First-principles data

We ran GGA-PBEsol on Ba2CaB2Se5S [P1] and found that its E_f is -1.19 eV/atom. When BaCaN12 [Pm] is calculated with vdW-DF, the E_f is -0.27 eV/atom. We ran GGA-PBEsol on orthorhombic MgCdZn4Se6 [Pmm2, no. 25] and found that its E_f is -0.73 eV/atom. When trigonal Pt3CuAl2 [P3m1, no. 156] is calculated with WC (remark: doubtful: it includes the strain energy of another functional's geometry), the E_f is -0.31 eV/atom. We ran MACE-MPA-0 (machine-learned potential) on rhombohedral Ca3Sc4O9 [R-3, no. 148] and found that its E_f is -3.39 eV/atom. When trigonal In2Ga2NSb3 [P3m1, no. 156] is calculated with GGA-PBEsol, the E_f is 0.14 eV/atom. When rhombohedral ordered Cd0.8Hg0.2Te [R3m, no. 160] is calculated with LDA, the E_f is -0.20 eV/atom. When monoclinic ScGaAl2N4 [P2/m, no. 10] is calculated with HSE, the E_f is -1.19 eV/atom. When tetragonal AuPd2Zn [I4/mmm, no. 139] is calculated with rev-vdW-DF2 (remark: doubtful: it includes the strain energy of another functional's geometry), the E_f is -0.33 eV/atom. When tetragonal NbRu5Si4 [P4/mmm, no. 123] is calculated with GGA-PBEsol, the E_f is -0.64 eV/atom. We ran HSE on orthorhombic Ga2Al2P3Sb [Cmm2, no. 35] and found that its E_f is -0.47 eV/atom. When orthorhombic Pd3Sn [Pmmn, no. 59] is calculated with GGA-PBEsol, the E_f is -0.52 eV/atom. We ran MACE-MPA-0 (machine-learned potential) on hexagonal HgGaSe [P-6m2, no. 187] and found that its E_f is -0.36 eV/atom. We ran GGA-PBEsol on CaSnN2O8 [C2/m] and found that its E_f is -0.92 eV/atom. We ran HSE on cubic Ta6AlGe [Pm-3, no. 200] (remark: doubtful: it includes the strain energy of another functional's geometry) and found that its E_f is -0.20 eV/atom. When tetragonal Mg2ScGe [P4/mmm, no. 123] is calculated with GGA-PBEsol, the E_f is -0.39 eV/atom. When trigonal Ba3OS2 [P-3m1, no. 164] is calculated with GGA-PBEsol, the E_f is -2.24 eV/atom. When TlPS2Se2 [C2] is calculated with TM, the E_f is -0.19 eV/atom. When tetragonal Hf3Ru2Ir [P4/mmm, no. 123] is calculated with r²SCAN, the E_f is -0.89 eV/atom. When NbPt3 [Pm-3m] is calculated with optPBE-vdW, the E_f is -0.52 eV/atom. When Hg2GePbBi4 [I-4] is calculated with r²SCAN, the E_f is 0.17 eV/atom. When tetragonal Zr2Nb2CN3 [P4mm, no. 99] is calculated with r2SCAN+rVV10, the E_f is -1.48 eV/atom. In the lab, GaAsO4 (P3121) shows a formation enthalpy of -240.6 kcal/mol, or -1.739 eV/atom (298 K). We ran r2SCAN+D3(BJ)-ATM on orthorhombic gallium(III) arsenate (GaAsO4) [C222_1, no. 20] and found that its E_f is -1.65 eV/atom. We ran MACE-MPA-0 (machine-learned potential) on orthorhombic ordered Si1.5Ge0.5C [Imm2, no. 44] and found that its E_f is 0.13 eV/atom. When orthorhombic La3PS2 [Immm, no. 71] is calculated with GGA-PBEsol, the E_f is -2.07 eV/atom. We ran r2SCAN+D3(BJ) on Ag2H6N2IBr [Pm] (remark: doubtful: it includes the strain energy of another functional's geometry) and found that its E_f is -0.44 eV/atom. We ran GGA-PBEsol on monoclinic Ga2PbTe4 [C2/m, no. 12] and found that its E_f is -0.19 eV/atom. We ran SG4 on tetragonal NbPd5Zn [P4/mmm, no. 123] and found that its E_f is -0.39 eV/atom. We ran r2SCAN+SOC on monoclinic ordered In0.625Al0.375As [Cm, no. 8] (remark: doubtful: it includes the strain energy of another functional's geometry) and found that its E_f is -0.47 eV/atom. We ran PET-OMAD-S (machine-learned potential) on trigonal Al3PAs2 [P3m1, no. 156] and found that its E_f is -0.47 eV/atom. When orthorhombic Cd4HgSe2Te3 [Imm2, no. 44] is calculated with BEEF-vdW, the E_f is -0.43 eV/atom. When monoclinic Ga2TaNbO8 [Cm, no. 8] is calculated with LDA (remark: doubtful: it includes the strain energy of another functional's geometry), the E_f is -2.73 eV/atom.